DFT results

HSE06+D3 gives Ca2H2O in P-3m1 a theoretical lowest direct bandgap of 5.06 eV, a density ρ of 2.61 g/cm³ and a formation energy with respect to competing phases of 68 meV atom⁻¹. HSE06 gives CsNa2As in Fm-3m a theoretical lowest direct bandgap of 1.21 eV. r2SCAN+rVV10 predicts that KHBr2 in P4/mbm has a theoretical lowest direct bandgap of 5.12 eV. HSE06 gives Cs2NiTe4 in Cmcm a theoretical lowest direct bandgap of 1.29 eV.